Simulation summary

[hybrid DFT (HSE06)] hexagonal Mg5Zn3 (P6_3/mcm): density of states within about 0.4 eV of the Fermi level = 0.300 states/eV per atom
[hybrid DFT (HSE06)] trigonal W2Mo4C5Si (P3m1): density of states within about 0.4 eV of the Fermi level = 0.245 states/eV per atom
[hybrid DFT (HSE06)] hexagonal RuIr (P-6m2): density of states within about 0.4 eV of the Fermi level = 0.698 states/eV per atom
[hybrid DFT (HSE06)] trigonal Ca2Au3Zn6 (P31m), neutral antisite Zn on the Au sublattice, 33-atom cell: density of states within about 0.4 eV of the Fermi level = 0.345 states/eV per atom
[DFT-PBEsol] Ba2RuZnN (P4/mmm): density of states within about 0.4 eV of the Fermi level = 0.521 states/eV per atom
[hybrid DFT (HSE06)] trigonal Pt2Ge (P31m), Nb replacing Pt (11-fold site), 1 in 18: density of states within about 0.4 eV of the Fermi level = 0.253 states/eV per atom
[DFT-PBEsol] tetragonal MgRh2PtB (P4/mmm), neutral B vacancy defect, 30-atom cell: density of states within about 0.4 eV of the Fermi level = 0.796 states/eV per atom
[r2SCAN+rVV10+SOC] tetragonal AuAg2Sn (P4/mmm): density of states within about 0.4 eV of the Fermi level = 0.296 states/eV per atom
[DFT-PBEsol] MgAlB4 (P6/mmm), Tl substituting for Al, 1 in 4: density of states within about 0.4 eV of the Fermi level = 0.144 states/eV per atom
[r2SCAN+SOC] rhombohedral Mg5Zn (R32), Ga replacing Zn, 1 in 8: density of states within about 0.4 eV of the Fermi level = 0.314 states/eV per atom
[DFT (r2SCAN)] Ru3Ta3Ni2 (P4mm): density of states within about 0.4 eV of the Fermi level = 1.008 states/eV per atom
[GAM] rhombohedral Ti2Al2Hf2C5 (R-3m), B replacing C (5-fold site), 1 in 15: density of states within about 0.4 eV of the Fermi level = 0.190 states/eV per atom
[SCAN] 1T-ZrTe2 (P-3m1): density of states within about 0.4 eV of the Fermi level = 0.272 states/eV per atom
[mBEEF] CuSbF6 (P-31c): density of states within about 0.4 eV of the Fermi level = 0.524 states/eV per atom
[hybrid DFT (HSE06)] trigonal Hf2NbC3 (P-3m1), Sc replacing Nb, 1 in 4: density of states within about 0.4 eV of the Fermi level = 0.149 states/eV per atom
[DFT-PBEsol] Cu3Au-type TiIr3, Nb replacing Ti, 1 in 8: density of states within about 0.4 eV of the Fermi level = 0.681 states/eV per atom